NbSi4W (I4_1/amd, no. 141), (001) facet, 12.0 Å film by r2SCAN (remark: doubtful: it includes the strain energy of another functional's geometry) -> surface energy 2.25 J/m²
delta′-niobium nitride (P6_3/mmc, no. 194), (10-10) facet, 5.2 Å film by SevenNet-l3i5 (machine-learned potential) -> surface energy 1.78 J/m²
F4FeMg (Cmmm, no. 65), (010) facet, 10.3 Å film by PBEsol -> surface energy 0.61 J/m²
orthorhombic palladium disulfide, (010) facet, 8.4 Å film by r²SCAN+rVV10 -> surface energy 0.85 J/m²